Calculated properties

[RPBE on r2SCAN+rVV10 geometries] short-circuited Mo(110)/Pca2_1-HfO₂(001)/Mo(110) heterostructure, 8 cation planes thick, bcc Mo strained to fit the film, abrupt single-domain model, polarization counted from cubic fluorite, with 1/2 O added and 1/2 H added for each outermost cation at its top interface, at the top electrode (remark: the same calculation in r2SCAN+rVV10 missed its lab check; includes any change in the interface's bonding): electron barrier change ΔΦn upon polarization switching (away from the electrode minus toward it) = 0.18 eV